Within r2SCAN+rVV10, cubic FeSi(100) grown on tetragonal SnO2(100) is found to have a work of separation of 2.10 J m-2, a closest atomic contact across the interface of 1.65 Å and an interfacial dipole energy of -1.45 eV.